Within DFT (r2SCAN), an In atom (with a share of the trapped electrons; neighbours O at 2.10, 2.14 and 2.41 Å; nearest metal Zn at 2.80 Å; 1.52 Å from the defect) at an O vacancy (charge 0; the missing O was bonded to 3 In and 2 Zn; nearest metals In at 1.5 Å, In at 2.3 Å, In at 2.4 Å, Zn at 2.4 Å and Zn at 2.5 Å) in amorphous oxide with a metal composition of In:Ga:Zn = 4:1:1 (remark: not checked against measurements; a learned potential made the glass; with the core hole its sign may differ) is found to have an In 1s binding energy shift in the initial-state approximation, relative to the In mean in the pristine film of 0.75 eV and an initial-state contribution to the In 1s binding energy shift, referenced to the same atom with no defect present of 0.76 eV.
Within DFT (r2SCAN), Au on Ga's site in zinc-blende GaAs (F-43m) (net spin 2 μB at charge 0 and 1 μB at charge -1) (remark: the spin is unsure; such values missed their lab check) is found to have a PL FWHM (0 K, electron capture, initial charge 0) of 0.09 eV and a FWHM at 0 K of the luminescence from hole capture by a centre of charge -1 of 0.08 eV.
An O atom (bonded to 1 In and 2 Ga; to 2 In and 2 Ga without the defect; 2.51 Å from the defect) at an O vacancy (charge +2; the missing O was bonded to 1 In and 2 Ga; nearest metals Ga at 2.4 Å, In at 2.5 Å, Ga at 2.5 Å, In at 3.1 Å and Ga at 3.6 Å) in amorphous In-Ga oxide (In:Ga = 1:2) was studied in DFT (r2SCAN) (remark: not checked against measurements; a learned potential made the glass; includes a lasting rearrangement of the glass; without the cell's charged background, about 0.2 eV higher per unit of positive charge; with the core hole its sign may differ), where its O 1s binding energy shift in the initial-state approximation, relative to the O mean in the pristine film equals 0.88 eV and its initial-state contribution to the O 1s binding energy shift, referenced to the same atom with no defect present equals 0.77 eV.
The $\mathrm{O_{N}}$–$\mathrm{Si_{Al}}$ pair in wurtzite AlN (charge -1, spin 1/2, about Cs symmetry, nucleus: Si with 3 N at 1.83 to 1.96 Å, part of the defect and with the most spin) was studied in hybrid DFT (HSE06) (remark: the isotropic part lacks core polarization), where its smallest-magnitude principal value of the ²⁹Si hyperfine tensor equals 81.3 MHz, its median-magnitude eigenvalue of A(²⁹Si) equals 154 MHz and its largest-magnitude principal value of the ²⁹Si hyperfine tensor equals 166 MHz.
the reaction Ru(CH2CHCHCH2)(PhEt)* → Ru(CH2CHCHCH2)* + PhEt* on Ru(0001) precovered with 5.0 O per nm² (1.59 nm² cell, PhEt: ethylbenzene) was studied in harmonic transition-state theory on optB88-vdW//rev-vdW-DF2 (remark: the same calculation in rev-vdW-DF2 missed its lab check on clean surfaces' barriers; a pose with a barely broken bond is lower; an adsorbed state may be short-lived; may be too fast, as any rise to the separated fragments isn't counted), where its log₁₀ of the forward rate constant k$_f$ (s⁻¹) at 200 °C equals 11.1, its log₁₀ of the forward rate constant k$_f$ (s⁻¹) at 300 °C equals 11.5 and its log₁₀ of the forward rate constant k$_f$ (s⁻¹) at 400 °C equals 11.7.
Within LAK on r2SCAN geometries, Sb-doped MgZnO$_2$ (Pmc2₁) with 3.12% of the Zn sites replaced by Sb (6.6×10²⁰ cm⁻³) (ordered alloy, periodic array of neutral dopants, at the undoped r2SCAN lattice, site symmetry m, no spin-orbit coupling) (remark: not checked against measurements; another form is close in energy, and other methods may prefer it) is found to have a Fermi energy above the conduction band edge for jellium doping of the pure host to the same electron density of 0.741 eV.
Within DFT (r2SCAN), vacancy-mediated Re diffusion in Ru$_2$Al$_3$ (I4/mmm, #139) (on Al's site, paired with a vacancy of Al) is found to have a Bader charge on Re in the most stable configuration of 0.21 e, a local magnetic moment on Re in the most stable configuration of 0 Bohr magnetons, a defect-induced volume change upon relaxation, lowest-energy state of -4.7 Å³, a closest Re-Ru contact in the lowest-energy structure of 2.54 Å and a closest Re-Al contact in the lowest-energy structure of 2.92 Å.
AlAs (F-43m) with Se replacing 3.12% of the As atoms (6.8×10²⁰ cm⁻³) (periodic array of neutral dopants, at the undoped r2SCAN lattice, no spin-orbit coupling) was studied in DFT (r2SCAN) (remark: not checked against measurements), where its Fermi energy E$_F$ above the conduction-band minimum (CBM) equals 0.318 eV.
Within detailed balance with unit sticking on r2SCAN+rVV10//rev-vdW-DF2, AlH$_2$Cl adsorbed on θ-CuAl$_2$(101) (Al/Cu-terminated) (remark: the same calculation in rev-vdW-DF2 missed its lab check on binding energies) is found to have a log10(k$_{des}$/s⁻¹) at 200 °C of -0.9, a log10(k$_{des}$/s⁻¹) at 300 °C of 2.1 and a log10(k$_{des}$/s⁻¹) at 400 °C of 4.2.
Within RPBE//rev-vdW-DF2, the reaction IrCp(CO)2* → Ir(CO)2* + (Cp)* on Ir(111) precovered with 1.9 (Cp) per nm² (1.61 nm² cell) (remark: an adsorbate's ring lies on the surface, and has nearly left its metal; the layer has a lower arrangement that the search missed) is found to have an activation energy from the adsorbed reactant of 0.53 eV.
the surface reaction CH$_2$CHCH_ads → C$_2$H$_2$_ads + CH$_2$_ads on NiAl(100), Al termination was studied in rev-vdW-DF2, where its breaking C–C bond length in the transition state equals 2.06 Å, its absolute value of the transition-state imaginary frequency, frozen slab equals 404 cm^-1, its Bader charge on the adsorbate in the transition state (net) equals -2.88 e and its zero-point energy contribution to the forward activation barrier equals -0.07 eV.
An N atom (bonded to C and Ta) of intact adsorbed Ta(NtBu)(NEt2)3 on clean (0001) surface of β-Si$_3$N$_4$ (coverage 0.67 per nm²) was studied in HSE06 ΔSCF on r2SCAN+rVV10 geometries (remark: not checked against measurements; the surface is metastable, as it has a lower form), where its core-level N 1s binding-energy shift (relative to N bonded to C and Ta in gaseous Ta(NtBu)(NEt2)3) equals 1.51 eV.
Within DFT (r2SCAN), the point defect $\mathrm{Pt_{Zr}}$ in m-ZrO$_2$ (net spin 2 μB at charge +2 and 1 μB at charge +1) (remark: the same atoms are lower as another defect; one charge would lose its carrier to a band; such energies were too low in their lab check) is found to have a vertical optical emission energy, conduction band to defect, charge +2 before capture of 3.74 eV.
Within RPBE, Al diffusion along the coincidence interface of Cu(111) with N-terminated wurtzite AlN(000-1) (matched at 13:9 surface cells, rotated by 13.9°, AlN strained by -2.2% and -2.2%) (remark: the same calculation in r2SCAN missed its lab check; an idealized interface; the cell's two interfaces act on each other across the thin layer) is found to have a total activation energy for diffusion along [-101] of 1.04 eV and a total activation energy for diffusion along [1-21] of 1.04 eV.
Within hybrid DFT (HSE06), the $\mathrm{Ag_{Zn}}$–$\mathrm{F_{O}}$ pair in zincite (ZnO) (charge +1, spin 1/2, about Cs symmetry, nucleus: Zn with 4 O at 1.95 to 1.99 Å, 3.06 Å from the atom with the most spin, mean of 2 alike) is found to have a ⁶⁷Zn quadrupolar coupling constant C$_Q$ of -8.44 MHz, an EFG asymmetry parameter η of 0.65, a Voronoi atomic spin population ρ of 0.005 electrons, a net s-electron spin within the atom's projector augmented-wave sphere of -0.001 electrons and a N$_d$↑ − N$_d$↓ in the atom's PAW sphere of 0.006 electrons.
Within DFT (r2SCAN), an O vacancy near the interface of Al2SiO5 on GaN(0001) (0.8 Å into the amorphous Al2SiO5 from interface 1, the Ga face, (0001), of GaN against Al2SiO5, total charge +2, reaction: H in the O vacancy + H on a nearby anion → the vacancy + H2) (remark: one path at one site in one model; the reactants have a lower arrangement; only H's modes are counted; not checked against measurements) is found to have a ZPE(TS) − ZPE(initial state), H isotope of -0.154 eV, a zero-point energy correction to the forward activation energy, with deuterium of -0.109 eV, a ΔZPE of the reverse barrier with hydrogen of -0.080 eV, a ZPVE correction to the reverse reaction barrier with D of -0.057 eV, a zero-point energy contribution to ΔE of reaction, with hydrogen of -0.074 eV and a zero-point energy correction to the reaction energy, with deuterium of -0.053 eV.